Compound, Space group, Functional, Result
orthorhombic Ca-Ag-Bi compound CaAg2Bi2, Cmcm, r²SCAN+rVV10, states at Fermi level with spin-orbit coupling 0.37 per eV per atom
Ti3CrNi12, P4/mmm, r²SCAN, magnetisation 0.17 T; spin polarisation at Fermi level 88 %
monoclinic calcium lead bromide CaPbBr4, C2/m, r²SCAN+rVV10, hole density of states mass 0.98 m_e; effective density of valence states at 300 K 2.4e+19 per cm³; distance to the next valence band 0.66 eV
monoclinic RbAsF4, P21, r²SCAN, mean electron mass 1.80 electron masses
tetragonal Cu-Au-Bi compound Cu2Au2Bi, P4/mbm, r²SCAN, plasma frequency 6.49 eV; rms Fermi velocity 10.2 ×10⁵ m/s; resistivity times mean free path 12.5 ×10⁻¹⁶ Ω m²; lowest plasma frequency 6.18 eV; highest plasma frequency 6.63 eV; resistivity times mean free path along best axis 12.4 ×10⁻¹⁶ Ω m²
orthorhombic Mg-Ag-Al compound MgAg6Al5, Cmmm, r²SCAN, reflectance (450 nm) 69 %; reflectance (550 nm) 69 %; reflectance (633 nm) 76 %; reflectance (650 nm) 76 %
tetragonal cesium americium sulfide CsAmS4, P4/nbm, r²SCAN+rVV10, nearest neighbours (S–S) 2.09 Å; nearest neighbours (Am–S) 2.90 Å; nearest neighbours (Cs–S) 3.57 Å
Ag2CrO2, P-3m1, r²SCAN+U, colour CIELAB (L*) 56; colour CIELAB (a*) 17; colour CIELAB (b*) 14; colour CIELAB (C*) 21